compound & space group & system & method & computed bandgap energy [eV] \\
\hline
BaPd2P2 & C2/m, #12 & at 3 GPa & DFT (r2SCAN) & 0.00 \\
Ga2TeS & P3m1 & P3m1 order with 17% unlike pairs & evGW0@r²SCAN & 1.20 \\
ordered SbTeSe0.75S0.25 & P1, #1 & uniaxial [010] strain of -2% & hybrid DFT (HSE06) & 0.00 \\
BeAg2GeTe3S & P1, #1 & - & hybrid DFT (HSE06) & 1.42 \\
ordered Ni2Si0.5Ge0.5 & Pmn2_1, #31 & - & PBEsol+DMFT & 0.00 \\
ScAg5As & P4/mmm, #123 & - & hybrid DFT (HSE06) & 0.00 \\
BaLa2MnS5 & I4/mcm, #140 & ferromagnetic (101) planes stacked antiferromagnetically & SOGGA & 1.00 \\
Pd2NiIn & P4/mmm & on the lattice of Pd2AuIn & PBEsol+DMFT & 0.00 \\